{"formula": "NiVB", "sg": "Cmcm, orthorhombic", "xc": "r2SCAN meta-GGA", "elastic constant C44 [GPa]": 177, "elastic constant C55 [GPa]": 253, "elastic constant C66 [GPa]": 176}
{"formula": "C15 Laves phase Pd2Ba", "xc": "r2SCAN meta-GGA", "elastic constant C11 [GPa]": 104, "elastic constant C12 [GPa]": 70.6, "elastic constant C44 [GPa]": 35.6}
{"formula": "GaFeMn", "sg": "Pnma, orthorhombic", "xc": "r2SCAN meta-GGA", "elastic constant C11 [GPa]": 211, "elastic constant C12 [GPa]": 106, "elastic constant C13 [GPa]": 58.0, "elastic constant C22 [GPa]": 249, "elastic constant C23 [GPa]": 51.5, "elastic constant C33 [GPa]": 243}
{"formula": "Sc4C2SbS", "sg": "P-6m2, hexagonal", "xc": "r2SCAN meta-GGA", "elastic constant C11 [GPa]": 229, "elastic constant C12 [GPa]": 70.4, "elastic constant C13 [GPa]": 57.0, "elastic constant C33 [GPa]": 231, "elastic constant C44 [GPa]": 72.0}
{"formula": "Sc4GeSeS2", "sg": "P2/m, monoclinic", "xc": "r2SCAN meta-GGA", "elastic constant C11 [GPa]": 170, "elastic constant C12 [GPa]": 48.4, "elastic constant C13 [GPa]": 57.4, "elastic constant C22 [GPa]": 167, "elastic constant C23 [GPa]": 59.3, "elastic constant C33 [GPa]": 155}
{"formula": "Cs6K3AlSb4", "sg": "P63/mmc", "xc": "r2SCAN+rVV10", "elastic constant C11 [GPa]": 29.7, "elastic constant C12 [GPa]": 10.1, "elastic constant C13 [GPa]": 9.0, "elastic constant C33 [GPa]": 27.3, "elastic constant C44 [GPa]": 7.9}
{"formula": "FeNaCl4", "sg": "P212121, orthorhombic", "xc": "r2SCAN+U+rVV10", "elastic constant C44 [GPa]": 6.8, "elastic constant C55 [GPa]": 7.9, "elastic constant C66 [GPa]": 8.0}
{"formula": "Eu2(C2O4)(HPO3)2·4H2O", "sg": "P-1, triclinic", "xc": "r2SCAN meta-GGA", "elastic constant C11 [GPa]": 104, "elastic constant C12 [GPa]": 24.4, "elastic constant C13 [GPa]": 25.4, "elastic constant C22 [GPa]": 110, "elastic constant C23 [GPa]": 27.1, "elastic constant C33 [GPa]": 62.1}
{"formula": "Y4C2P", "sg": "Cmcm", "xc": "r2SCAN meta-GGA", "elastic constant C11 [GPa]": 215, "elastic constant C12 [GPa]": 54.6, "elastic constant C13 [GPa]": 51.7, "elastic constant C22 [GPa]": 172, "elastic constant C23 [GPa]": 67.9, "elastic constant C33 [GPa]": 165}
{"formula": "BaMn2Al9", "sg": "P6/mmm", "xc": "r2SCAN meta-GGA", "elastic constant C11 [GPa]": 142, "elastic constant C12 [GPa]": 51.8, "elastic constant C13 [GPa]": 31.8, "elastic constant C33 [GPa]": 134, "elastic constant C44 [GPa]": 65.4}
{"formula": "TaNdO4", "sg": "P21/c, monoclinic", "xc": "r2SCAN meta-GGA", "elastic constant C44 [GPa]": 116, "elastic constant C55 [GPa]": 59.3, "elastic constant C66 [GPa]": 9.3, "elastic constant C15 [GPa]": 8.0, "elastic constant C25 [GPa]": 16.3, "elastic constant C35 [GPa]": -12.1}
{"formula": "Ti2CaSrGe2O10", "sg": "P21, monoclinic", "xc": "r2SCAN meta-GGA", "elastic constant C11 [GPa]": 191, "elastic constant C12 [GPa]": 72.6, "elastic constant C13 [GPa]": 62.9, "elastic constant C22 [GPa]": 271, "elastic constant C23 [GPa]": 76.6, "elastic constant C33 [GPa]": 204}
{"formula": "PtPdMg6", "sg": "R-3m, rhombohedral", "xc": "r2SCAN meta-GGA", "elastic constant C11 [GPa]": 138, "elastic constant C12 [GPa]": 51.8, "elastic constant C13 [GPa]": 34.6, "elastic constant C33 [GPa]": 154, "elastic constant C44 [GPa]": 25.8, "elastic constant C14 [GPa]": -24.2}
{"formula": "AlZn3Zr4", "sg": "P4/mmm, tetragonal", "xc": "r2SCAN meta-GGA", "elastic constant C11 [GPa]": 136, "elastic constant C12 [GPa]": 85.7, "elastic constant C13 [GPa]": 104, "elastic constant C33 [GPa]": 128, "elastic constant C44 [GPa]": 83.5, "elastic constant C66 [GPa]": 56.8}
{"formula": "MnSrSeO6", "sg": "P312, trigonal", "xc": "r2SCAN+U", "elastic constant C11 [GPa]": 261, "elastic constant C12 [GPa]": 105, "elastic constant C13 [GPa]": 61.0, "elastic constant C33 [GPa]": 147, "elastic constant C44 [GPa]": 47.6, "elastic constant C15 [GPa]": -21.0}
{"formula": "Mg2SiO4", "sg": "I-42d, tetragonal", "xc": "r2SCAN meta-GGA", "elastic constant C11 [GPa]": 122, "elastic constant C12 [GPa]": 82.7, "elastic constant C13 [GPa]": 24.3, "elastic constant C33 [GPa]": 73.4, "elastic constant C44 [GPa]": 60.8, "elastic constant C66 [GPa]": 37.9}
{"formula": "BiMg2FeO6", "sg": "R3", "xc": "r2SCAN+U", "elastic constant C11 [GPa]": 285, "elastic constant C12 [GPa]": 115, "elastic constant C13 [GPa]": 97.0, "elastic constant C33 [GPa]": 258, "elastic constant C44 [GPa]": 84.7, "elastic constant C14 [GPa]": 5.0}
{"formula": "SbAsTe3", "sg": "C2/m, monoclinic", "xc": "r2SCAN+rVV10", "elastic constant C46 [GPa]": 7.6}
{"formula": "VNaCs2F6", "sg": "C2/m, monoclinic", "xc": "r2SCAN+U", "elastic constant C44 [GPa]": 17.7, "elastic constant C55 [GPa]": 15.9, "elastic constant C66 [GPa]": 18.3, "elastic constant C15 [GPa]": 1.6, "elastic constant C25 [GPa]": -1.6, "elastic constant C35 [GPa]": -0.1}
{"formula": "P3TeO9", "sg": "Cc, monoclinic", "xc": "r2SCAN meta-GGA", "elastic constant C44 [GPa]": 20.0, "elastic constant C55 [GPa]": 17.1, "elastic constant C66 [GPa]": 23.1, "elastic constant C15 [GPa]": -22.7, "elastic constant C25 [GPa]": -2.9, "elastic constant C35 [GPa]": -3.3}
{"formula": "InAuYb", "sg": "P-62m, hexagonal", "xc": "r2SCAN meta-GGA", "elastic constant C11 [GPa]": 115, "elastic constant C12 [GPa]": 54.0, "elastic constant C13 [GPa]": 63.1, "elastic constant C33 [GPa]": 82.8, "elastic constant C44 [GPa]": 41.0}
{"formula": "IrLa3Ba", "sg": "C2/m, monoclinic", "xc": "r2SCAN meta-GGA", "elastic constant C46 [GPa]": -1.5}
{"formula": "Cu2CsIBrCl", "sg": "P21/m, monoclinic", "xc": "r2SCAN+rVV10", "elastic constant C46 [GPa]": 1.9}
{"formula": "MnYTeO6", "sg": "C2/c, monoclinic", "xc": "r2SCAN+U", "elastic constant C11 [GPa]": 265, "elastic constant C12 [GPa]": 116, "elastic constant C13 [GPa]": 99.9, "elastic constant C22 [GPa]": 301, "elastic constant C23 [GPa]": 102, "elastic constant C33 [GPa]": 188}
{"formula": "GaCa4Sb", "sg": "P4/mmm, tetragonal", "xc": "r2SCAN meta-GGA", "elastic constant C11 [GPa]": 60.1, "elastic constant C12 [GPa]": 23.7, "elastic constant C13 [GPa]": 13.6, "elastic constant C33 [GPa]": 70.5, "elastic constant C44 [GPa]": 18.5, "elastic constant C66 [GPa]": 29.3}
{"formula": "ZnLa3O", "sg": "Pm-3m, cubic", "xc": "r2SCAN+rVV10", "elastic constant C11 [GPa]": 134, "elastic constant C12 [GPa]": 36.9, "elastic constant C44 [GPa]": 29.9}
{"formula": "Al3Ag4", "sg": "Immm, orthorhombic", "xc": "r2SCAN meta-GGA", "elastic constant C44 [GPa]": 65.6, "elastic constant C55 [GPa]": 34.8, "elastic constant C66 [GPa]": 45.7}
{"formula": "PdLa4Se2S", "sg": "P2/m, monoclinic", "xc": "r2SCAN+rVV10", "elastic constant C11 [GPa]": 105, "elastic constant C12 [GPa]": 51.1, "elastic constant C13 [GPa]": 55.4, "elastic constant C22 [GPa]": 116, "elastic constant C23 [GPa]": 60.0, "elastic constant C33 [GPa]": 105}
{"formula": "Cd4GeS6", "sg": "Cc", "xc": "r2SCAN meta-GGA", "elastic constant C11 [GPa]": 66.0, "elastic constant C12 [GPa]": 30.5, "elastic constant C13 [GPa]": 24.6, "elastic constant C22 [GPa]": 62.5, "elastic constant C23 [GPa]": 27.0, "elastic constant C33 [GPa]": 69.2}
{"formula": "Ti6C2O3N", "sg": "C2/m, monoclinic", "xc": "r2SCAN meta-GGA", "elastic constant C46 [GPa]": 14.0}
{"formula": "C12H18Cd3N12O2S4", "sg": "P-1, triclinic", "xc": "r2SCAN+rVV10", "elastic constant C45 [GPa]": 2.4, "elastic constant C46 [GPa]": -2.2, "elastic constant C56 [GPa]": 1.1}
{"formula": "GaZnCo2", "sg": "I4/mmm, tetragonal", "xc": "r2SCAN meta-GGA", "elastic constant C11 [GPa]": 272, "elastic constant C12 [GPa]": 37.8, "elastic constant C13 [GPa]": 117, "elastic constant C33 [GPa]": 194, "elastic constant C44 [GPa]": 134, "elastic constant C66 [GPa]": 63.6}